- monoclinic CaMg(TeO₃)₂ (P2₁/c): DFT-r2SCAN calculated lowest direct bandgap 4.01 eV